Formula & System & Theory & Entropy change from separated reactants to the transition state on the doublet potential energy surface at 298 K and 1 bar [J/(mol K)] & ZPE(TS) − ΣZPE(isolated reactants) for the doublet path [kJ/mol] \\
\hline
gas-phase abstraction Rh(C2H4)2(acac) + F → Rh(CH3C(O)CHC(CH2)O)(C2H4)2 + HF & acac: acetylacetonate & ωB97X-D3(BJ) & -135.0 & -9.2 \\
gas-phase proton-transfer reaction MoF5 + H2O2 → Mo(OOH)F4 + HF & - & ωB97X-D3(BJ) & -176.0 & -2.6 \\